Calculated properties

We ran WC on the neutral Pd vacancy in tetragonal SrMgPdSi2 (I-4m2, No. 119) (25-atom cell, chemical potentials of the pure elements) (remark: doubtful: it includes the strain energy of another functional's geometry) and found that its formation enthalpy is 2.3 eV.

We ran EV93 on rhombohedral Nb2W2O11 (R-3m, No. 166) and found that its electron band mass is 0.73 m_0.

When tetragonal LaRhGe (110) (I4_1md, No. 109) (film thickness 12.2 Å) is calculated with BEEF-vdW, the mean density of states in a window of roughly ±0.2 eV centred on E_F is 0.705 states/eV per atom.

When a 2D sheet of monoclinic TaW2SnS8 (Cm, No. 8) (2 ML) is calculated with LDA, the vacuum work function is 6.1 eV.

When orthorhombic Nb3AsP2 (Fdd2, No. 43) is calculated with r²SCAN, the length of lattice vector a is 4.777 Å, the b lattice parameter is 14.32 Å, the c is 11.55 Å, the mass density is 6.984 g/cc, the nearest-neighbor distance averaged over all atoms is 2.552 Å and the minimum atomic pair distance r_min is 2.541 Å.

We ran HSE06 on NbCoSi (R-3m) and found that its computed band gap E_g is 0.5 eV.

When Hf substituting for Zr in YZr2Zn9 (C2/m) (1 in 6) is calculated with PBEsol, the substitutional energy is 0.3 eV.

We ran r²SCAN on a 2D sheet of SnO2 (tin dioxide) and found that its VBM depth below vacuum is 8.7 eV.